{"compound": "SrLa4ON4", "space_group": "I4/m", "method": "r2SCAN + SOC", "remark": "The undoped crystal's own electrons and holes change the coefficient by 10 μV/K or more up to 10¹⁸ per cm³ at 600 K and up to 10¹⁹ at 900 K, and the second set's often at heavier doping and lower temperature too. Those values, of which some even have their sign reversed, hang on the gap, and on giving electrons and holes the same relaxation time. r2SCAN usually makes a gap too narrow. HSE06 gives these bands a gap of 1.31 eV", "intrinsic carrier concentration ni at T = 600 K [cm^-3]": 1.2e+17, "intrinsic carrier concentration ni at T = 900 K [cm^-3]": 2.7e+18}
{"compound": "PdBi2O4", "space_group": "P4/ncc", "method": "HSE06 + SOC", "intrinsic carrier concentration ni at T = 900 K [cm^-3]": 4.1e+16}
{"compound": "AgYSeS", "space_group": "P2_1", "method": "r2SCAN + SOC", "intrinsic carrier concentration ni at T = 900 K [cm^-3]": 7e+15}
{"compound": "TlDyTe2", "space_group": "R-3m", "method": "r2SCAN + SOC", "remark": "The undoped crystal's own electrons and holes change the coefficient by 10 μV/K or more up to 10¹⁸ per cm³ at 900 K, and the second set's often at heavier doping and lower temperature too. Those values hang on the gap, and on giving electrons and holes the same relaxation time. r2SCAN usually makes a gap too narrow. In the DFT code and without spin-orbit coupling, HSE06 gives these bands a gap of 0.95 eV", "intrinsic carrier concentration ni at T = 600 K [cm^-3]": 8.7e+16, "intrinsic carrier concentration ni at T = 900 K [cm^-3]": 1.3e+18}
{"compound": "Ge8Se7S", "space_group": "P-1", "method": "HSE06 + SOC", "intrinsic carrier concentration ni at T = 900 K [cm^-3]": 2.9e+16}
{"compound": "Ga4Sb3As", "space_group": "P-43m", "method": "HSE06 + SOC", "intrinsic carrier concentration ni at room temperature [cm^-3]": 1.9e+16, "intrinsic carrier concentration ni at T = 600 K [cm^-3]": 7.4e+17, "intrinsic carrier concentration ni at T = 900 K [cm^-3]": 3.3e+18}
{"compound": "Ag2SiTe3", "space_group": "Cc", "method": "HSE06 + SOC", "intrinsic carrier concentration ni at T = 600 K [cm^-3]": 1.6e+15, "intrinsic carrier concentration ni at T = 900 K [cm^-3]": 1.1e+17}
{"compound": "chalcopyrite SnBeP2", "method": "HSE06 + SOC", "intrinsic carrier concentration ni at T = 900 K [cm^-3]": 3.4e+15}
{"compound": "In2S", "space_group": "P31m", "method": "HSE06 + SOC", "intrinsic carrier concentration ni at room temperature [cm^-3]": 1.2e+20, "intrinsic carrier concentration ni at T = 600 K [cm^-3]": 1.7e+20, "intrinsic carrier concentration ni at T = 900 K [cm^-3]": 2.4e+20}
{"compound": "GeSe2", "space_group": "Ibam", "method": "r2SCAN + SOC", "remark": "The undoped crystal's own electrons and holes change the coefficient by 10 μV/K or more up to 10¹⁸ per cm³ at 900 K, and the second set's often at heavier doping and lower temperature too. Those values hang on the gap, and on giving electrons and holes the same relaxation time. r2SCAN usually makes a gap too narrow. HSE06 gives these bands a gap of 1.71 eV", "intrinsic carrier concentration ni at T = 600 K [cm^-3]": 1.2e+15, "intrinsic carrier concentration ni at T = 900 K [cm^-3]": 1e+17}
{"compound": "ZnAg2SiO4", "space_group": "Pc", "method": "r2SCAN + SOC", "remark": "The undoped crystal's own electrons and holes change the coefficient by 10 μV/K or more up to 10¹⁹ per cm³ at 900 K, and the second set's often at heavier doping and lower temperature too. Those values, of which some even have their sign reversed, hang on the gap, and on giving electrons and holes the same relaxation time. r2SCAN usually makes a gap too narrow. HSE06 gives these bands a gap of 2.18 eV; The holes are so heavy that they may hop rather than move in bands, which the calculation assumes", "intrinsic carrier concentration ni at T = 600 K [cm^-3]": 1.3e+16, "intrinsic carrier concentration ni at T = 900 K [cm^-3]": 5.7e+17}
{"compound": "Ag3PS4", "space_group": "P-43n", "method": "r2SCAN + SOC", "remark": "The undoped crystal's own electrons and holes change the coefficient by 10 μV/K or more up to 10¹⁸ per cm³ at 900 K, and the second set's often at heavier doping and lower temperature too. Those values hang on the gap, and on giving electrons and holes the same relaxation time. r2SCAN usually makes a gap too narrow. HSE06 gives these bands a gap of 1.86 eV", "intrinsic carrier concentration ni at T = 900 K [cm^-3]": 4.7e+16}
{"compound": "CaRhIn4", "space_group": "Pmma", "method": "HSE06 + SOC", "intrinsic carrier concentration ni at room temperature [cm^-3]": 3.5e+21, "intrinsic carrier concentration ni at T = 600 K [cm^-3]": 3.5e+21, "intrinsic carrier concentration ni at T = 900 K [cm^-3]": 3.5e+21}
{"compound": "AlCuTeS", "space_group": "I2_12_12_1", "method": "r2SCAN + SOC", "remark": "The undoped crystal's own electrons and holes change the coefficient by 10 μV/K or more up to 10¹⁸ per cm³ at 900 K, and the second set's often at heavier doping and lower temperature too. Those values hang on the gap, and on giving electrons and holes the same relaxation time. r2SCAN usually makes a gap too narrow. HSE06 gives these bands a gap of 1.65 eV", "intrinsic carrier concentration ni at T = 600 K [cm^-3]": 7.4e+14, "intrinsic carrier concentration ni at T = 900 K [cm^-3]": 6.8e+16}
{"compound": "GaPt", "space_group": "P2_13", "method": "HSE06 + SOC", "intrinsic carrier concentration ni at room temperature [cm^-3]": 1.1e+21, "intrinsic carrier concentration ni at T = 600 K [cm^-3]": 1.2e+21, "intrinsic carrier concentration ni at T = 900 K [cm^-3]": 1.2e+21}
{"compound": "InCu4Y", "space_group": "F-43m", "method": "r2SCAN + SOC", "remark": "The undoped crystal's own electrons and holes change the coefficient by 10 μV/K or more up to 10²⁰ per cm³ at 300 K, up to 10²¹ at 600 K and up to 10²¹ at 900 K, and the second set's often at heavier doping and lower temperature too. Those values hang on the overlap, and on giving electrons and holes the same relaxation time. r2SCAN can close a real gap. HSE06 gives these bands no gap", "intrinsic carrier concentration ni at room temperature [cm^-3]": 6.3e+19, "intrinsic carrier concentration ni at T = 600 K [cm^-3]": 9.6e+19, "intrinsic carrier concentration ni at T = 900 K [cm^-3]": 1.6e+20}